Computed values

| Formula | Space group | Method | Average DOS within approximately ±0.2 eV of the Fermi level [states/eV per atom] | Mean Fermi speed [10⁵ m/s] |
|---|---|---|---|---|
| Ag1 Sc1 Zn2 | Fm$\bar{3}$m, No. 225 | HSE | 0.317 | 7.029 |